Calculated properties

1. Na2SbAsSe4 in P1: at 0 K, r2SCAN+rVV10 largest clamped electro-optic coefficient 30.68 pm/V, largest n³r at constant strain 888.2 pm/V, clamped (n³r/ε)_max with ε along the field 56.85 pm/V
2. Sc2TcAu in P4/mmm: r2SCAN meta-GGA r2SCAN square-wire resistivity ρ (w = 8 nm, T = 300 K) 17.9 uOhm cm
3. Au2CdIn2 in P63/mmc: r2SCAN meta-GGA solar absorptance αs (flat surface) 19 %, plasmonic figure of merit −ε′/ε″ at 633 nm 1.32, 633 nm reflectivity 79 %, visible light transmission (VLT) at 10 nm film thickness 22 %
4. ThCu2Si2 in I4/mmm: r2SCAN meta-GGA r2SCAN square-wire resistivity ρ (w = 8 nm, T = 300 K) 46.3 uOhm cm
5. shandite Rh3Sn2S2 in R-3m: r2SCAN+rVV10 calculated Eg 0.00 eV
6. CsUO3Cl in P21/m: r2SCAN meta-GGA four-phonon scattering fraction for heat-carrying modes at 300 K from the Boltzmann transport equation with r2SCAN 20 %
7. Zr3TiGe2O12 in C2: r2SCAN meta-GGA ρ 5.75 g/cm³, signed distance to the hull of all other phases (positive above) 0 meV/atom, atomisation energy per atom 6.58 eV per atom
8. hexagonal GST124: r2SCAN+D4 calculated Kane energy parameter of the lowest vertical band-to-band transition 5.28 eV, calculated absorption onset relative to the band gap 0.14 eV
9. Rb2PbF6 in P-3m1: r2SCAN, of the electrons alone, at long wavelengths real part of the refractive index 1.500, optical anisotropy Δn 0.025
10. TlSn2F7 in P312: r2SCAN+rVV10 cell volume per atom 20.6 A^3/atom
11. ZrTiTlC in P-3m1: GGA-PBEsol magnetization M 0.00 μB per atom
12. tungsten trioxide in P6mm: r2SCAN+U ρ 6.34 g/cm³, signed distance to the hull of all other phases (positive above) 18 meV/atom; vs experiment: WO3 (monoclinic, P21/c): density 7.2 g/cm³